* CaSn3S4 in Cm: an optimally tuned hybrid (PBE-based, with a spin-orbit correction) calculated optimally tuned hybrid-functional separation between the lowest direct gap and the fundamental gap 0.01 eV
* Ag2ZrTeO6 in R-3: an optimally tuned hybrid (PBE-based, with a spin-orbit correction) calculated optimally tuned hybrid-functional separation between the lowest direct gap and the fundamental gap 0.07 eV